Formula & Case & Theory & Remark & Result \\
\hline
amorphous InGaZnO4 quenched at 270 K/ps & O atom (neighbours Zn at 1.91 Å (which has 3 O), In at 2.00 Å (4 O), In at 2.13 Å (5 O); 2.77 Å from the defect) at an O vacancy holding one H (charge +1; as H on metal; the missing O was bonded to 1 In, 1 Ga and 2 Zn; nearest metals Ga at 1.9 Å, Zn at 2.4 Å, Zn at 2.5 Å, In at 2.8 Å and Ga at 3.3 Å) & DFT-r2SCAN & such values missed their lab check; a learned potential made the glass & ¹⁷O quadrupole coupling constant (C_Q) 5.32 MHz; asymmetry ηQ of the quadrupole coupling tensor 0.74 \\
amorphous In-Ga-Zn oxide (In:Ga:Zn = 2:2:1) & O atom (bonded to 2 Ga and 1 Zn at 1.78 to 1.98 Å), defect-free, quenched sample 5 & DFT-r2SCAN & such values missed their lab check; a learned potential made the glass & ¹⁷O quadrupole coupling constant (C_Q) -4.21 MHz; asymmetry ηQ of the quadrupole coupling tensor 0.84 \\
In2O3 with an amorphous structure & O atom (bonded to 3 In; 2.91 Å from the defect) at interstitial H (charge +1; as a hydroxyl; nearest metals In at 2.5 Å, In at 2.5 Å, In at 2.7 Å, In at 2.8 Å and In at 2.9 Å) & HSE06 on r²SCAN geometries & such values missed their lab check; a learned potential made the glass & ¹⁷O quadrupole coupling constant (C_Q) 4.02 MHz \\
non-crystalline In-Zn oxide of metal composition In:Zn = 1:5 & O atom (bonded to 4 Zn; 3.74 Å from the defect) at interstitial H (charge -1; as a hydroxyl; nearest metals Zn at 2.3 Å, Zn at 2.3 Å, In at 2.5 Å, Zn at 2.6 Å and Zn at 2.6 Å) & LAK on r²SCAN geometries & such values missed their lab check; a learned potential made the glass; it may ionize in a larger cell; metals trap two of the electrons, and in HSE06 such forms are almost never as stable as charge +1; includes a lasting rearrangement of the glass & ¹⁷O quadrupole coupling constant (C_Q) -2.21 MHz \\
amorphous In-Ga-Zn-O (In:Ga:Zn = 5:1:6) & O atom (bonded to 1 In and 3 Zn at 2.01 to 2.17 Å), defect-free, melt-quenched sample 1 & r²SCAN with semicore states & such values missed their lab check; a learned potential made the glass & ¹⁷O quadrupole coupling constant (C_Q) 2.08 MHz \\
non-crystalline In-Ga oxide of metal composition In:Ga = 1:1 & O atom (bonded to 1 In and 2 Ga; 2.98 Å from the defect) at an O vacancy (charge 0; the missing O was bonded to 3 In and 1 Ga; nearest metals Ga at 1.8 Å, In at 1.8 Å, In at 2.2 Å, In at 2.5 Å and Ga at 3.3 Å) & DFT-r2SCAN & such values missed their lab check; a learned potential made the glass & ¹⁷O quadrupole coupling constant (C_Q) 5.81 MHz; asymmetry ηQ of the quadrupole coupling tensor 0.15 \\
amorphous In-Ga-Zn-O (In:Ga:Zn = 2:3:1) & O atom (bonded to 2 Ga and 1 Zn; 3.14 Å from the defect) at interstitial H (charge +1; as a hydroxyl; nearest metals Ga at 2.4 Å, Ga at 2.7 Å, In at 2.7 Å, Zn at 2.8 Å and Ga at 2.9 Å) & DFT-r2SCAN & such values missed their lab check; a learned potential made the glass & ¹⁷O quadrupole coupling constant (C_Q) 5.65 MHz; asymmetry ηQ of the quadrupole coupling tensor 0.30 \\
amorphous Ga-Zn oxide (Ga:Zn = 1:1) & O atom (bonded to 2 Ga and 1 Zn; 3.29 Å from the defect) at an O vacancy holding one H (charge -1; as H on metal; the missing O was bonded to 1 Ga and 3 Zn; nearest metals Ga at 1.5 Å, Zn at 1.7 Å, Zn at 1.8 Å, Zn at 2.0 Å and Ga at 3.3 Å) & HSE06 on r²SCAN geometries & such values missed their lab check; a learned potential made the glass; metals trap two of the electrons, and in HSE06 such forms are almost never as stable as charge +1 & ¹⁷O quadrupole coupling constant (C_Q) 5.58 MHz \\